Simulation summary

| Compound | Symmetry | Functional | Result |
|---|---|---|---|
| tetragonal CsNa₂PSe₄ | I4̄2m | r²SCAN+rVV10 | nearest neighbours (P–Se) 2.21 Å; nearest neighbours (Na–Se) 2.91 Å; nearest neighbours (Cs–Se) 3.62 Å |
| orthorhombic La₃PtZn₃ | Imm2 | r²SCAN | nearest neighbours (Pt–Zn) 2.61 Å; nearest neighbours (Zn–Zn) 2.66 Å; nearest neighbours (La–Pt) 2.98 Å; nearest neighbours (La–Zn) 3.12 Å |
| β-Li₃N | - | r²SCAN | nearest neighbours (Li–N) 2.03 Å |
| monoclinic C₁₆H₁₄N₄O | P2₁ | r²SCAN+rVV10 | nearest neighbours (C–H) 1.08 Å; nearest neighbours (C–C) 1.20 Å; nearest neighbours (C–N) 1.33 Å; nearest neighbours (N–N) 1.35 Å; nearest neighbours (C–O) 1.36 Å |
| orthorhombic Na₂ZnPo₂ | Ibam | r²SCAN+rVV10 | nearest neighbours (Zn–Po) 2.77 Å; nearest neighbours (Na–Po) 3.22 Å |
| orthorhombic LiNi₃Ge | Cmcm | r²SCAN | nearest neighbours (Li–Ni) 2.42 Å; nearest neighbours (Ni–Ge) 2.42 Å |
| CaCu2In4 | Pnma | r²SCAN | nearest neighbours (Cu–In) 2.70 Å; nearest neighbours (Ca–In) 3.21 Å |
| monoclinic C₉H₁₁BrN₂O₄ | P2₁ | r²SCAN+rVV10 | nearest neighbours (H–Br) 2.16 Å |
| orthorhombic Hf₆CoRu₅ | Immm | r²SCAN | nearest neighbours (Hf–Co) 2.78 Å; nearest neighbours (Hf–Ru) 2.79 Å |
| BaCuSn2 | Cmcm | r²SCAN | nearest neighbours (Cu–Sn) 2.65 Å; nearest neighbours (Ba–Sn) 3.60 Å |
| Ti3MoZn2 | P4/mmm | r²SCAN | nearest neighbours (Ti–Mo) 2.69 Å; nearest neighbours (Ti–Zn) 2.75 Å |
| orthorhombic La₅Ru₂Au₂ | Cmce | r²SCAN | nearest neighbours (La–Ru) 2.85 Å; nearest neighbours (La–Au) 3.17 Å |
| trigonal La₄Ag₃Au₂ | P3̄m1 | r²SCAN | nearest neighbours (Ag–Ag) 2.98 Å; nearest neighbours (La–Au) 3.05 Å; nearest neighbours (La–La) 3.13 Å; nearest neighbours (La–Ag) 3.23 Å |
| rhombohedral Sr₂Pd₆SnP | R3̄m | r²SCAN | nearest neighbours (Pd–P) 2.29 Å; nearest neighbours (Pd–Sn) 2.62 Å; nearest neighbours (Sr–Pd) 3.34 Å |
| monoclinic TlSr₂YCl₈ | P2/m | r²SCAN+rVV10 | nearest neighbours (Y–Cl) 2.62 Å; nearest neighbours (Sr–Cl) 2.83 Å; nearest neighbours (Tl–Cl) 3.02 Å |
| monoclinic NdSe₂ | P2₁/c | r²SCAN+rVV10 | nearest neighbours (Se–Se) 2.50 Å; nearest neighbours (Nd–Se) 2.98 Å |
| K2AgPS4 | P-1 | r²SCAN+rVV10 | nearest neighbours (P–S) 2.03 Å; nearest neighbours (Ag–S) 2.46 Å; nearest neighbours (K–S) 3.11 Å |
| tetragonal LaScGa₂ | P4/mmm | r²SCAN | nearest neighbours (Sc–Ga) 2.90 Å; nearest neighbours (La–Ga) 3.27 Å |
| Dy3Al2 | P42/mnm | r²SCAN | nearest neighbours (Al–Al) 2.75 Å; nearest neighbours (Dy–Al) 3.06 Å |
| monoclinic Fe₄Ti₂O₉ | Cc | r²SCAN+U | nearest neighbours (Ti–O) 1.82 Å; nearest neighbours (Fe–O) 1.94 Å |
| monoclinic MnZrSe₄ | C2/m | r²SCAN+rVV10 | nearest neighbours (Mn–Se) 2.52 Å; nearest neighbours (Zr–Se) 2.67 Å |
| tetragonal InGa₂Sn₂ | P4/mbm | r²SCAN | nearest neighbours (Ga–Sn) 2.96 Å; nearest neighbours (In–Ga) 3.24 Å |
| tetragonal Cu₂RuO₅ | P4mm | r²SCAN+rVV10 | nearest neighbours (Ru–O) 1.65 Å; nearest neighbours (Cu–O) 1.92 Å |
| trigonal AgAuV₂S₄ | P3̄m1 | r²SCAN | nearest neighbours (Au–S) 2.33 Å; nearest neighbours (V–S) 2.36 Å; nearest neighbours (Ag–S) 2.40 Å |